Calculated properties

When tetragonal SnCdHg2Se4 (I-42m, tetragonal) is calculated with SCAN (remark: doubtful: it includes the strain energy of another functional's geometry), the enthalpy of mixing ΔH_mix from the I-42m end members SnHg3Se4 and SnCd3Se4 is 4.001 meV per atom.